Simulation summary

We ran r2SCAN+D3(BJ) on Ga2AlTe3 (space group C2/m) (+1.2% uniaxial strain along [010]) and found that its maximum first-shell bond length around aluminum is 2.658 Å and its mean transverse normal strain is -0.364 %.